DFT-r2SCAN run on MoRh6Pt [P4/mmm] finished: N(E_F) including spin-orbit coupling = 0.99 per eV per atom
r2SCAN+rVV10 run on Ti2NbTe6 [C2/m] finished: N(E_F) including spin-orbit coupling = 0.44 per eV per atom
r2SCAN+rVV10 run on HgCd4Po5 [R3m] finished: N(E_F) including spin-orbit coupling = 0.00 per eV per atom
DFT-r2SCAN run on LaPtAgSn2 [P4/nmm] finished: N(E_F) including spin-orbit coupling = 0.35 per eV per atom
DFT-r2SCAN run on Ni8PtAs2 [Cm] finished: N(E_F) including spin-orbit coupling = 0.86 per eV per atom
DFT-r2SCAN run on WFe3 [Fm-3m] finished: N(E_F) including spin-orbit coupling = 0.66 per eV per atom, cohesive energy including spin-orbit coupling = 5.23 eV/atom
DFT-r2SCAN run on Y3Ir5B2 [P4/mbm] finished: N(E_F) including spin-orbit coupling = 0.24 per eV per atom, cohesive energy including spin-orbit coupling = 6.43 eV/atom
DFT-r2SCAN run on Ti4WRh3 [P4/mmm] finished: N(E_F) including spin-orbit coupling = 0.82 per eV per atom, cohesive energy including spin-orbit coupling = 5.88 eV/atom
DFT-r2SCAN run on Cu2HfTe2S [C2/m] finished: N(E_F) including spin-orbit coupling = 0.006 per eV per atom
r2SCAN+rVV10 run on Cs2Bi3 [Fmmm] finished: N(E_F) including spin-orbit coupling = 0.07 per eV per atom
DFT-r2SCAN run on InAlSn [F-43m] finished: N(E_F) including spin-orbit coupling = 0.21 per eV per atom
DFT-r2SCAN run on SrAu3Be [P4/nmm] finished: N(E_F) including spin-orbit coupling = 0.32 per eV per atom
DFT-r2SCAN run on Hf2NbBi [P4/mmm] finished: N(E_F) including spin-orbit coupling = 0.60 per eV per atom
r2SCAN+rVV10 run on Ca2La4Sb3O2 [I4/mmm] finished: N(E_F) including spin-orbit coupling = 0.25 per eV per atom
r2SCAN+rVV10 run on Ce3MnBi5 [P63/mcm] finished: N(E_F) including spin-orbit coupling = 0.62 per eV per atom
DFT-r2SCAN run on Rb3Re2O8 [R-3m] finished: N(E_F) including spin-orbit coupling = 0.55 per eV per atom
DFT-r2SCAN run on Mg3In2Sn3 [C2] finished: N(E_F) including spin-orbit coupling = 0.40 per eV per atom
DFT-r2SCAN run on Ba2LaRh4Sb3 [P-4m2] finished: N(E_F) including spin-orbit coupling = 0.56 per eV per atom
DFT-r2SCAN run on CaCoIrP2 [I-4m2] finished: N(E_F) including spin-orbit coupling = 0.33 per eV per atom, cohesive energy including spin-orbit coupling = 4.83 eV/atom
DFT-r2SCAN run on Sr2Pt4AgSb3 [P-4m2] finished: N(E_F) including spin-orbit coupling = 0.38 per eV per atom
DFT-r2SCAN run on WCoPt6 [C2/m] finished: N(E_F) including spin-orbit coupling = 0.67 per eV per atom, cohesive energy including spin-orbit coupling = 5.58 eV/atom
DFT-r2SCAN run on TaNbMo14 [Cmmm] finished: N(E_F) including spin-orbit coupling = 0.48 per eV per atom
DFT-r2SCAN run on Rh2Ta9S6 [P-62m] finished: N(E_F) including spin-orbit coupling = 0.39 per eV per atom, cohesive energy including spin-orbit coupling = 6.46 eV/atom
DFT-r2SCAN run on YNi3Pt2 [P6/mmm] finished: N(E_F) including spin-orbit coupling = 0.66 per eV per atom, cohesive energy including spin-orbit coupling = 5.22 eV/atom